Computed values

Formula & Space group & Theory & Result \\
\hline
BaSmCu$_{2}$O$_{5}$ & P4/mmm, no. 123 & PBEsol & direction-averaged CLTE (PBEsol, full QHA, T = 300 K) 13.5 ppm/K; proportion of the positive thermal expansion contribution cancelled by negative-Grüneisen phonons at 300 K in PBEsol 0.0 % \\
Zn$_{2}$Tm & Imma, No. 74 & PBEsol & direction-averaged CLTE (PBEsol, full QHA, T = 300 K) 16.2 ppm/K; PBEsol percentage of the other modes' thermal expansion cancelled at 300 K by phonons that stiffen on expansion 0.0 % \\